Crystal	Space group	System	Functional	Remark	Relaxation energy in charge state 0, from the equilibrium geometry of charge state -1 [eV]	Huang–Rhys factor on the q = 0 potential energy surface, starting from the q = -1 structure
orthorhombic hafnia (HfO₂)	Pca2₁, No. 29	lutetium substituting for hafnium, total spin moment of 1 μB in the 0 charge state and 0 μB in the -1 charge state	r2SCAN meta-GGA	the same atoms are lower as another defect; from an extrapolated curve; such values missed their lab check	0.64	22